* Nd2O2(SO4) [C2/c]: r²SCAN+rVV10 bulk modulus K 127 GPa
* ErCl3 (erbium chloride) [P6_3/m]: HSE06 hybrid DFT (remark: 4f levels left out) computed smallest valence-to-conduction band separation at the same k-point 5.11 eV
* Ac4Te5S [P21/m]: HSE06 hybrid DFT computed band gap 1.09 eV
* Y2Co2I [P6_3/mmc]: r2SCAN meta-GGA volume per atom 23.4 Å^3/atom